Crystal	System	Theory	Remark	Ionisation energy E_I on the P+ side [eV]	Ionization potential (IP) of the negative polar face [eV]	Electron affinity (positive polarization face) [eV]	P− surface electron affinity [eV]	Computed E_g (counting any surface states) [eV]
free-standing Hf0.5Zr0.5O2 slab (parent phase: polar orthorhombic Pca21, orientation: (011), cation layers: 8)	[001] polar axis, alternating Hf/Zr cation planes, OH⁻ adsorption on the positive face and H⁺ adsorption on the negative face, 3 of each per 75 Å² (1×2) cell	r²SCAN+rVV10	not checked against measurements; it may have no barrier to the lower form; sensitive to the arrangement of H; only metastable; the k-mesh can miss a band edge	6.28	6.46	2.33	2.51	3.95